Crystal, System, Theory, Remark, Result
H-terminated Si₀.₅Ge₀.₅(100)-(2×1) with one H per dimer atom, "reaction Si-H* + ZrCp(NMe2)3 → Si-Zr(C5H5)(NMe2)2* + HNMe2 (ligand exchange on a hydrogen-ended surface), 1.22 nm² cell", HSE06-D3(BJ)//r2SCAN+rVV10, not checked against measurements; a lower path may exist; one random arrangement of the alloy, "ΔE‡ (from the adsorbed state) 0.50 eV; ETS relative to separated reactants -0.31 eV; activation energy of the reverse reaction starting from the adsorbed products 0.68 eV; overall reaction barrier, maximum energy rise from any state to a subsequent state, including product desorption 0.50 eV"
Si(100)-(2×1):H (one H per dimer atom), "reaction Si-H* + MgCp2 → Si-C5H5* + MgH(C5H5) (ligand's swap with surface hydrogen), 1.18 nm² cell", rev-vdW-DF2//r2SCAN+rVV10, not checked against measurements, "intrinsic activation energy (adsorbed state to transition state) 1.47 eV; TS energy relative to isolated reactants 0.96 eV; Ea,rev (from adsorbed products) 0.22 eV; effective barrier with desorption included (largest climb from any state to a later one along the reaction path) 1.49 eV"
(100)-oriented HfF₄ surface, "ligand transfer F* + Al(CH3)3 → CH3* + AlF(CH3)2, which hands CH3 to a top Hf atom (originally bonded to 6 F; already with 2 CH3 in place of as many F), 1.52 nm² cell", rev-vdW-DF2//r2SCAN+rVV10, r2SCAN+rVV10 missed its lab check on barriers; a higher saddle may lie on the way; a lower path may exist; the barrier may be largely the molecule's release from another site; the saddle covers only part of the step; the saddle may be that of another motion, barrier height measured from the adsorbed state 1.65 eV; transition state energy with respect to the separated reactants 0.59 eV
bare GaAs(110), "reaction PH3(g) → PH2* + H* (dissociative adsorption; PH2 goes to the Al atom and H to the As atom) at two bonded surface atoms (bare Al and bare As), 1.35 nm² cell", r2SCAN+rVV10, this method missed its lab check on barriers, "ΔE‡ (from the adsorbed state) 1.37 eV; ETS relative to separated reactants 0.37 eV; Ea,rev 1.10 eV"